Computed values

formula  symmetry  functional  result
Ir<sub>4</sub>FeSc<sub>2</sub>SiB<sub>2</sub>  P4/mbm, #127  DFT-r2SCAN  maximum local moment m<sub>max</sub> 0.47 μ_B; volume magnetization μ<sub>0M</sub> 0.00 T; magnitude of the spin polarization at the Fermi level 0.0 %; energy advantage of parallel spin alignment over the best alternative arrangement -4 meV per magnetic atom
PtPd<sub>2</sub>Cu<sub>3</sub>Tl<sub>2</sub>O<sub>8</sub>  C2/c, #15  r²SCAN+rVV10  formation enthalpy -0.75 eV per atom